{"compound": "BaOsF6", "space_group": "R-3m", "system": "(11-20) surface, 7.5 Å film", "method": "HSE06", "largest spin moment on one atom [μB]": 1.216}
{"compound": "Rh2B(001) surface", "space_group": "Pnnm", "system": "7.9 Å thin film", "method": "HSE06", "density of states within about 0.2 eV of the Fermi level [states/eV per atom]": 0.483}
{"compound": "Cd4HgS4Se", "space_group": "Imm2", "system": "(010) surface, 8.3 Å film", "method": "Stillinger-Weber (force field)", "surface energy [J/m2]": 0.83}
{"compound": "Ti5Ga2C3", "space_group": "R-3m", "system": "Zn incorporated on the Ga sublattice (ZnGa), 1 in every 8 substituted", "method": "PBEsol", "density of states within about 0.4 eV of the Fermi level [states/eV per atom]": 0.385}
{"compound": "NbSiSe", "space_group": "P4/nmm", "system": "two-dimensional structure, 3-layer", "method": "rVV10", "cleavage energy [J/m2]": 0.50}
{"compound": "Heusler ErCu2In(110) surface", "system": "9.2 Å thin film", "method": "PBEsol", "mean distance to the nearest neighbour [Å]": 2.727, "distance between the film's outermost nuclei [Å]": 7.873, "shortest distance between two atoms [Å]": 2.694}
{"compound": "CdHg5SeTe5", "space_group": "P1", "system": "Cl incorporated on the Te sublattice (ClTe) (site 1 of 5), 1 in every 10 substituted", "method": "HSE06", "remark": "doubtful: it includes the strain energy of another functional's geometry", "substitution energy [eV]": -0.18}
{"compound": "Ti5Se4", "space_group": "I4/m", "method": "r2SCAN+rVV10", "density of states within about 0.4 eV of the Fermi level [states/eV per atom]": 0.726}
{"compound": "Mg2ZrPt3", "space_group": "P-3m1", "system": "neutral Pt vacancy (VPt) (next to 5 Mg and 3 Zr), supercell size: 36 atoms, reference: pure elements", "method": "HSE06", "remark": "doubtful: it includes the strain energy of another functional's geometry", "formation energy [eV]": 1.82}
{"compound": "RbAu2PSe4(010) surface", "space_group": "I222", "system": "16.0 Å thin film", "method": "PET-OMAD-S (machine-learned potential)", "surface energy [J/m2]": 0.09}
{"compound": "W3Pd", "space_group": "Pm-3n", "method": "r2SCAN", "formation energy [eV/atom]": 0.24}
{"compound": "MoCr8(101) surface", "space_group": "I4/mmm", "system": "5.4 Å thin film", "method": "r2SCAN", "work function [eV]": 4.14}
{"compound": "URh2Ge2", "space_group": "P4/nmm", "system": "(100) surface, 6.2 Å film", "method": "PBEsol+SOC", "remark": "not the ground state; doubtful: differences from other cells or methods may come from unequal k-meshes, smearings or other settings", "density of states within about 0.2 eV of the Fermi level [states/eV per atom]": 1.705, "largest orbital moment on one atom, in size [μB]": 2.517}
{"compound": "BiRu2AlO6", "space_group": "R3", "system": "Ge incorporated on the Al sublattice (GeAl), 1 in every 4 substituted", "method": "r2SCAN", "density of states within about 0.4 eV of the Fermi level [states/eV per atom]": 0.371, "spin polarisation near the Fermi level [%]": -75.58, "net spin moment of the cell [μB]": 7, "largest spin moment on one atom [μB]": 0.919}
{"compound": "BaCaPt", "space_group": "P4/nmm", "method": "r2SCAN+rVV10", "volume [Å³/atom]": 30.6}
{"compound": "CaPt3Al2", "space_group": "P6/mmm", "method": "PBEsol", "shear modulus (Hill average) [GPa]": 78.11, "Young's modulus (Hill average) [GPa]": 199.3, "elastic constant C11 [GPa]": 249.5, "elastic constant C12 [GPa]": 71.87, "elastic constant C13 [GPa]": 105.4, "elastic constant C33 [GPa]": 276.4}
{"compound": "Cs2KMoBr6", "space_group": "Fm-3m", "method": "optPBE-vdW", "formation energy [eV/atom]": -1.60}
{"compound": "Sr2Mg2GaSn", "space_group": "Pmc2_1", "method": "r2SCAN", "volume [Å³/atom]": 28.4}
{"compound": "HfSn2PtSe8", "system": "Ga incorporated on the Sn sublattice (GaSn) (site 2 of 2) in a sheet, 1 in every 6 substituted", "method": "HSE06", "remark": "doubtful: it includes the strain energy of another functional's geometry", "substitution energy [eV]": 0.69}
{"compound": "CsMnBr3", "space_group": "P63/mmc", "method": "SOGGA", "remark": "not the ground state", "magnetic moment [μB/atom]": 1.00}
{"compound": "HfNb2Mo8(001) surface", "space_group": "C2/m", "system": "6.9 Å thin film", "method": "MACE-MPA-0 (machine-learned potential)", "surface energy [J/m2]": 2.83}
{"compound": "KPdH", "space_group": "Cmcm", "system": "neutral K vacancy, 36-atom cell, from the pure elements", "method": "LDA", "remark": "doubtful: it includes the strain energy of another functional's geometry", "formation energy [eV]": 2.65}
{"compound": "TiSnS3Se", "system": "neutral S vacancy (VS) (site 4 of 6) in a sheet, supercell size: 36 atoms, reference: pure elements", "method": "LDA", "remark": "doubtful: it includes the strain energy of another functional's geometry", "formation energy [eV]": 1.77}
{"compound": "NbNiSi(001) surface", "space_group": "Pnma", "system": "10.5 Å thin film", "method": "PET-OMat-S (machine-learned potential)", "surface energy [J/m2]": 2.54}